| compound | symmetry | functional | result | experiment |
|---|---|---|---|---|
| Sc4InN5 | C2/m | GGA-PBEsol | mean atomic volume 11.4 Å³ per atom | - |
| anatase-type iridium oxide | - | r²SCAN | E_f -0.63 eV atom⁻¹ | IrO2 (P42/mnm): formation enthalpy = -242 kJ/mol |
| LiCrVO₅ | No. 31 | r²SCAN | largest on-site spin moment 1.900 Bohr magnetons | - |
| ScGaBN₃ | No. 8 | MACE-MPA-0 (machine-learned potential) | lowest zone-center optical phonon frequency (negative if imaginary) -244.1 cm-1 | - |